Computed values

Mg4SSe2Te [P-4m2] was studied in r2SCAN, where its computed minimum direct band gap equals 2.745 eV.
Within HSE06@PBE, MgO is found to have a computed minimum direct band gap of 6.516 eV. When it is measured, the band gap is 7.77 eV (rocksalt, 300 K).
ZrS$_2$ [R$\bar{3}$m] (+2% biaxial strain parallel to (0001), zero out-of-plane strain) was studied in r2SCAN+D3(BJ), where its computed minimum direct band gap equals 1.739 eV.
Within HSE06, Rb$_2$NbSeI$_2$Br$_3$ [Fmm2] is found to have a computed minimum direct band gap of 1.875 eV.
tetragonal Cs₂AlCl₅ [I4mm, #107] was studied in PBEsol, where its computed minimum direct band gap equals 4.350 eV.
Within GW (G0W0@PBEsol), Y2PbSnO6 [R-3] is found to have a computed minimum direct band gap of 4.407 eV.
Within HSE06, NaN$_3$ [C2/m] is found to have a computed minimum direct band gap of 5.848 eV and a structural energy difference relative to the R$\bar{3}$m form of 0.02 meV per atom.
Within LAK, KCu3O2 [P-3m1] (on the lattice of RbCu3O2) is found to have a computed minimum direct band gap of 1.575 eV.
Within PBE0+SOC, Li$_2$TiSe$_3$ [Imm2] is found to have a computed minimum direct band gap of 3.380 eV.
ZrSn$_2$S$_3$Se$_3$ [P3m1] was studied in r2SCAN+D3(BJ)-ATM, where its computed minimum direct band gap equals 1.562 eV.
Within HSE06, Cd$_3$BiClI$_2$ [Pm] is found to have a computed minimum direct band gap of 0.645 eV.
Within LDA, MgAgGaSe$_2$S [P1] is found to have a computed minimum direct band gap of 0.473 eV.
Within r2SCAN, Ga$_4$BAs$_5$ [I$\bar{4}$m2] (lattice parameters set to Ga$_4$BP$_5$ values) is found to have a computed minimum direct band gap of 0.579 eV.
CuBiZrS4 [Imma] (at 0.5 GPa) was studied in HSE06, where its computed minimum direct band gap equals 1.139 eV.
Within HSE06, Rb2K2BeAsP [R3m] (-3% uniaxial strain along [11-20]) is found to have a computed minimum direct band gap of 1.595 eV.
Within HSE06, BaHfSe3 [R-3c] (on the lattice of BaHfS3) is found to have a computed minimum direct band gap of 1.173 eV.